Computed values

At the r²SCAN+rVV10 level, Sn2OI2 in C2/m shows a calculated smallest direct band-gap energy Eg,dir of 2.00 eV.
At the r²SCAN+rVV10 level, PtCs2Te2 in Immm, orthorhombic shows a volumetric mass density of 6.35 g cm⁻³, a decomposition energy (negative if stable) of -49 meV/atom and an atomization energy per atom of 3.52 eV atom⁻¹.